First-principles data

At the r2SCAN meta-GGA level, Pt7Ag4 [C2/m] shows a plasma frequency of 4.62 eV, a rms Fermi velocity of 4.24 ×10⁵ m/s, a resistivity times mean free path of 10.8 ×10⁻¹⁶ Ω m², a lowest plasma frequency of 3.30 eV, a highest plasma frequency of 6.10 eV and a resistivity times mean free path along best axis of 6.37 ×10⁻¹⁶ Ω m².